Computed values

r2SCAN predicts that tetragonal Fe₂RhAu (space group P4/mmm) has a plasma frequency ωp of 6.06 eV, a Fermi-surface rms average of vF of 5.69 ×10⁵ m/s, a product of resistivity and mean free path of 9.20 ×10⁻¹⁶ Ω m², a minimum plasma frequency of 5.94 eV, a maximum Drude plasma frequency of 6.30 eV and a product of bulk resistivity and mean free path (ρ0λ) along the optimal axis of 8.91 ×10⁻¹⁶ Ω m².
r²SCAN+rVV10 predicts that rhombohedral Zr₂Te₃ (space group R-3) has a DOS at EF of 0.43 per eV per atom.
r²SCAN+U predicts that orthorhombic ordered Ba₀.₅Sr₃.₅MnTi₃O₁₂ (space group Amm2) has a stiffness coefficient c11 of 327 GPa, a stiffness coefficient c12 of 105 GPa, a stiffness coefficient c13 of 105 GPa, a stiffness coefficient c22 of 349 GPa, a stiffness coefficient c23 of 95.3 GPa and a stiffness coefficient c33 of 342 GPa.
r2SCAN predicts that triclinic LiCdF₄ (space group P-1) has a hole effective mass at 12 degrees from the crystallographic c direction of 4.6 m₀, a hole effective mass mh* at 15° from the b* axis of 8.5 m₀ and an effective hole mass along a direction tilted 9° from the normal to the b–c plane of 11 m₀.